DFT results

r²SCAN+rVV10 gives paired Al_Hf and V_O at the 180° DW on (010) in o-HfO₂ (Pca2_1) (with tetragonal displacements inverted across the wall and no slip of the polar layers, giving local Pbca order, defect associate of charge +1 occupying (0, 0, 0) and (0.25, -0.25, -0.25) in reduced coordinates of the nonpolar parent, 3-fold coordinated oxygen site, 53 Å² of wall per associate) a shortest Al bond length at the most stable site at the domain wall of 1.91 Å, a Bader charge of Al at its most stable site at the domain wall of 2.59 e, a shortest Al bond length in the preferred domain of 1.91 Å and a QB(Al), lower-energy domain of 2.59 e.